Calculated properties

At the HSE06 level, manganese at the zinc position (MnZn) in ordered inverse spinel SnZn2O4 (space group P4122) (Wyckoff 4a site, 6-fold coordinated by O, mean neighbour distance 2.13 Å) (remark: this charge state isn't settled) shows a distance from the Mn atom to its nearest neighbour, O (charge +3) of 1.89 Å, a displacement of the Mn atom from the lattice site (charge +3) of 0.09 Å, a distance from the Mn atom to its nearest neighbour, O (charge +2) of 1.89 Å, a displacement of the Mn atom from the lattice site (charge +2) of 0.09 Å, a distance from the Mn atom to its nearest neighbour, O (charge +1) of 1.92 Å and a displacement of the Mn atom from the lattice site (charge +1) of 0.08 Å.